Simulation summary

| compound | space group | measured | method | result |
|---|---|---|---|---|
| trigonal FeMoO₃ | P3̄1c | - | r2SCAN+U | volumetric mass density 6.00 g/cc; formation energy ΔE$_{cp}$ relative to the most competing phases 94 meV per atom |
| ScMnNi$_{4}$ intermetallic | F$\bar{4}$3m | - | r2SCAN meta-GGA | incompressibility 164 GPa |
| lutetium iridium oxide LuIrO$_{4}$ | Cmmm | - | r2SCAN meta-GGA | E$_{form}$ -2.06 eV/atom |
| nickel iron oxide NiFe$_{2}$O$_{4}$ | Imma | NiFe2O4 (Fd-3m): Young's modulus 180 GPa; NiFe2O4 (trevorite, Fd-3m): shear modulus 71.3 GPa (ultrasonic) | r2SCAN meta-GGA | rigidity modulus 71 GPa; modulus of elasticity 189 GPa |
| Fe2RuO6 | Pbcn | - | r2SCAN+U | rigidity modulus 86 GPa; modulus of elasticity 226 GPa |
| lithium cadmium germanide Li$_{2}$CdGe | F$\bar{4}$3m | - | r2SCAN+D4 | volumetric mass density 5.01 g/cc; formation energy ΔE$_{cp}$ relative to the most competing phases -18 meV per atom |
| magnesium manganese rhodium phosphide MgMn$_{2}$Rh$_{2}$P$_{4}$ | P2$_{1}$/c | - | r2SCAN+rVV10 | volumetric mass density 6.31 g/cc; formation energy ΔE$_{cp}$ relative to the most competing phases 91 meV per atom; cohesive energy (E$_{coh}$) 4.49 eV/atom; Fermi-level density of states 0.37 per eV per atom |
| gallium boride Ga$_{2}$B | P$\bar{1}$ | - | r2SCAN meta-GGA | E$_{form}$ 0.08 eV/atom |